formula, symmetry, case, method, result
Ga3Al2BAs6, P3m1, +1.6% isotropic strain within the (0001) plane, HSE06, lattice strain perpendicular to the (0001) planes -0.676 %
Sc3Ga2Al2N7, R-3m, keeping the Sc3In2Al2N7 lattice, PET-OMat-S (machine-learned potential), frequency of the lowest Γ-point optical mode (negative values denote imaginary frequencies) -157.3 1/cm
NbPtS3Se, P3m1, -, rVV10, frequency of the lowest Γ-point optical mode (negative values denote imaginary frequencies) 12.00 1/cm
ordered CdS0.5Te0.5, Pmn21, under 0.5 GPa, HSE06, volume per atom 29.7 Å³/atom